First-principles data

compound; space group; functional; formation energy [eV per atom]
tetragonal Ti₂Fe₃Co₈Si₃; P4/mmm; r²SCAN; -0.46
monoclinic In₃AsP₂; Cc; r²SCAN+rVV10; -0.35
tetragonal W₃Mo₃Ga₂; P4mm; r²SCAN; -0.02
monoclinic Ca₈Hf₃GeO₁₆; P2₁/m; HSEsol; -3.23
tetragonal SnAsBr; I4₁/a; r²SCAN+rVV10; -0.35
InSi32Sb8; R-3m; r²SCAN; 0.08
cubic perovskite TlMgF₃; -; r²SCAN+rVV10; -3.12
Li7CuGa8Te16; P-4; r²SCAN; -0.69